Computed values

## hexagonal Ti4C2SnP (space group No. 187)
WC results
DOS near EF (about ±0.2 eV): 0.346 states/eV per atom

## monoclinic ordered InSe0.25S0.75 (space group No. 8), -0.5% isotropic strain within the (100) plane
r²SCAN50 results
theoretical Eg^dir: 3.807 eV

## MgBeSi2As4 (space group I-4)
DFT (PBEsol) results
electron effective mass m*: 0.44 mₑ

## cubic Hf3GeO8 (space group No. 215)
HSE06 hybrid DFT results
theoretical band gap: 6.1 eV

## trigonal In6P3AsSb2 (space group No. 156), -1% [1-100] uniaxial strain
HISS results
V/N: 28 A^3/atom

## hexagonal BiTeF (space group No. 186), (0001)-plane biaxial strain: +2%, cell clamped out of plane
DFT (PBEsol) results
remark: without LO-TO splitting
ω_max(Γ): 201 cm⁻¹

## Ag6TaNbS8 (space group P-4m2)
r²SCAN+D3(BJ) results
ε(0): 5

## δ-AuSn (space group P63/mmc)
DFT (PBEsol) results
phonon contribution to the basal-plane electrical resistivity at 300 K: 9.821 uOhm cm
c-axis electron-phonon resistivity at 300 K: 13.70 uOhm cm
total EPC strength λ: 0.486
electron mean free path (EMFP) at 300 K: 10.55 nm
experiment: resistivity = 8 μΩ cm (298 K), resistivity = 10 μΩ cm (nickel arsenide structure, 298 K, approximate)